{"formula": "CaCl6HgLi2", "sg": "R3, No. 146", "xc": "r2SCAN", "average Li Bader charge [e]": 0.92, "average Ca Bader charge [e]": 1.61, "average Hg Bader charge [e]": 0.99, "average Cl Bader charge [e]": -0.74}
{"formula": "ZrTi2AgN", "sg": "P4/mmm", "xc": "r2SCAN", "CIE L*": 76, "a*": 2, "CIELAB b*": -3, "CIE 1976 a,b chroma": 4}
{"formula": "Rh3Si2Sm", "sg": "P6/mmm, No. 191", "xc": "r2SCAN", "C11 [GPa]": 325, "C12 [GPa]": 87.8, "C13 [GPa]": 125, "C33 [GPa]": 383, "C44 [GPa]": 97.5}
{"formula": "La4Ag", "sg": "I4/mmm", "xc": "r2SCAN", "saturation magnetization [T]": 0.074, "spin polarization at the Fermi level [%]": 5}
{"formula": "AlAuTe2", "sg": "Pccm, No. 49", "xc": "r2SCAN+rVV10", "Au 5d orbital occupancy per atom": 9.8, "band center ε_5d − E_VBM of occupied Au states [eV]": -3.11, "Al 3p orbital occupancy per atom": 1.8, "Te 5s orbital occupancy per atom": 1.7, "band center ε_5s − E_VBM of occupied Te states [eV]": -11.07, "Te 5p orbital occupancy per atom": 4.4}
{"formula": "Ba3AuI2", "sg": "C2/m", "xc": "r2SCAN+rVV10", "nearest-neighbour bond length d(Ba–Au) [Å]": 3.24, "nearest-neighbour bond length d(Ba–I) [Å]": 3.50}
{"formula": "In2O4W", "sg": "P-3m1, No. 164", "xc": "r2SCAN+U", "average In Bader charge [e]": 0.87, "average W Bader charge [e]": 2.93, "average O Bader charge [e]": -1.17}
{"formula": "Sc4HfZr", "sg": "C2/c", "xc": "r2SCAN", "bare plasma frequency ωpl [eV]": 2.37, "root-mean-square Fermi velocity [×10⁵ m/s]": 2.31, "ρ0λ product [×10⁻¹⁶ Ω m²]": 21.6, "minimum plasma frequency [eV]": 1.77, "ħω_p (max) [eV]": 2.72, "ρλ product along the best axis [×10⁻¹⁶ Ω m²]": 17.2}
{"formula": "Ca3In4La", "sg": "R-3m, No. 166", "xc": "r2SCAN", "N(EF) [per eV per atom]": 0.54}
{"formula": "CuNbRhTa", "sg": "Pmmm, No. 47", "xc": "r2SCAN", "unscreened Drude plasma energy [eV]": 6.28, "lowest principal unscreened plasma frequency [eV]": 6.10, "lowest plasmon energy [eV]": 14.82, "plasmonic figure of merit −ε′/ε″ at 633 nm": 0.61, "absorptance averaged over the solar spectrum in the opaque limit [%]": 32, "daylight transmittance of a 10 nm film [%]": 22}
{"formula": "FeN3NaU", "sg": "P21/m, No. 11", "xc": "r2SCAN", "E(VB) − E(VB−1) in the spin channel of the valence-band maximum [eV]": 0.49}
{"formula": "CrSb2Se4", "sg": "C2/m, No. 12", "case": "121Sb Mössbauer spectrum", "xc": "r2SCAN+rVV10", "average isomer shift relative to InSb [mm/s]": -6.16}
{"formula": "I5In4Na", "sg": "I4/m, No. 87", "xc": "r2SCAN+rVV10", "average Na Bader charge [e]": 0.87, "average In Bader charge [e]": 0.63, "average I Bader charge [e]": -0.67}
{"formula": "Mg4NiSn", "sg": "Immm, No. 71", "xc": "r2SCAN", "interband imaginary permittivity ε″ at 3 eV": 15, "interband imaginary permittivity ε″ at 5 eV": 2.8}
{"formula": "CaRhBi2", "sg": "P4/nmm", "xc": "r2SCAN+rVV10", "product of resistivity and electron mean free path along the least favourable axis [×10⁻¹⁶ Ω m²]": 87.1, "charge-current spin polarization Pj [%]": -3}
{"formula": "RhTi", "sg": "Cmmm, No. 65", "xc": "r2SCAN", "mean imaginary part of the interband dielectric function from 800 to 2500 nm": 36}
{"formula": "AuSiY", "sg": "P63/mmc, No. 194", "xc": "r2SCAN", "mean Y Bader volume [Å³]": 15.4, "mean Au Bader volume [Å³]": 27.1, "mean Si Bader volume [Å³]": 19.6}
{"formula": "AlPd6Te", "sg": "P4/mmm, No. 123", "xc": "r2SCAN", "reflectance at 450 nm [%]": 61, "reflectance at 550 nm [%]": 62, "reflectance at 633 nm [%]": 63, "reflectance at 650 nm [%]": 63}
{"formula": "SrRh2Si2", "sg": "Fddd", "xc": "r2SCAN", "cell volume per atom [A^3/atom]": 19}
{"formula": "NaCaYCdF8", "sg": "I-4m2", "xc": "r2SCAN", "me* in the ab plane [m_e]": 0.62, "c-axis electron effective mass [m_e]": 0.70}
{"formula": "C34H22N2S6", "sg": "P-1, No. 2", "xc": "r2SCAN+rVV10", "mean C Bader volume [Å³]": 9.9, "mean H Bader volume [Å³]": 6.9, "mean N Bader volume [Å³]": 10.4, "mean S Bader volume [Å³]": 26.6}
{"formula": "BaMg17Y", "sg": "R3m, No. 160", "xc": "r2SCAN", "bare plasma frequency ωpl [eV]": 3.11, "root-mean-square Fermi velocity [×10⁵ m/s]": 4.36, "ρ0λ product [×10⁻¹⁶ Ω m²]": 24.1, "minimum plasma frequency [eV]": 3.02, "ħω_p (max) [eV]": 3.29, "ρλ product along the best axis [×10⁻¹⁶ Ω m²]": 21.7}
{"formula": "LaRh6GeAs3", "sg": "P-6m2", "xc": "r2SCAN", "bare plasma frequency ωpl [eV]": 3.13, "root-mean-square Fermi velocity [×10⁵ m/s]": 3.50, "ρ0λ product [×10⁻¹⁶ Ω m²]": 18.5, "minimum plasma frequency [eV]": 3.13, "ħω_p (max) [eV]": 3.14, "ρλ product along the best axis [×10⁻¹⁶ Ω m²]": 18.4}
{"formula": "CuMo3NPt", "sg": "P213, No. 198", "xc": "r2SCAN", "total DOS at the Fermi energy calculated with SOC [per eV per atom]": 0.32}
{"formula": "RbSnSbTe3", "sg": "P21/m", "xc": "r2SCAN+rVV10", "mean Rb Bader volume [Å³]": 30.0, "mean Sn Bader volume [Å³]": 27.5, "mean Sb Bader volume [Å³]": 24.6, "mean Te Bader volume [Å³]": 46.1}
{"formula": "KTiCl3", "sg": "P1", "xc": "r2SCAN+U+rVV10", "shear modulus μ [GPa]": 8.6, "Young's modulus [GPa]": 22.0, "Poisson's ratio": 0.28, "mass per unit volume [g/cc]": 2.48, "incompressibility K [GPa]": 16.5, "elastic anisotropy (universal index)": 0.31}
{"formula": "Bi2ClIrSe4", "sg": "C2/m, No. 12", "xc": "r2SCAN+rVV10 shifted to the HSE06 gap", "long-wavelength refractive index": 3.68, "high-frequency dielectric constant ε∞": 13.5, "real part of the complex refractive index at 589 nm": 4.53, "double refraction at long wavelengths": 0.523, "birefringence Δn at 589 nm": 1.214, "optical absorption edge at 1 μm⁻¹ (direct transitions only) [eV]": 1.40}
{"formula": "Co6Hf2Ta5", "sg": "R-3m, No. 166", "xc": "r2SCAN", "computed electronic band gap [eV]": 0.0}
{"formula": "C9H15F6N3O3PRe", "sg": "P21, No. 4", "xc": "r2SCAN+rVV10", "computed electronic band gap [eV]": 4.4}
{"formula": "Ba9Ca3Fe8La4O30", "sg": "P1, No. 1", "xc": "r2SCAN+U", "bulk/shear modulus ratio": 2.00, "longitudinal speed of sound [km s⁻¹]": 5.39, "sound velocity vT (shear mode) [km s⁻¹]": 2.95, "average elastic wave velocity vm [km s⁻¹]": 3.29, "Debye temp. [K]": 395, "lower limit of lattice thermal conductivity [W m⁻¹ K⁻¹]": 1.0}
{"formula": "Cl6LiRb2Yb", "sg": "Fm-3m, No. 225", "xc": "r2SCAN+rVV10", "magnetic moment [μB/atom]": 0.0}
{"formula": "FeMo5W6", "sg": "P-1, No. 2", "xc": "r2SCAN", "mean W Bader volume [Å³]": 16.5, "mean Mo Bader volume [Å³]": 15.1, "mean Fe Bader volume [Å³]": 12.1}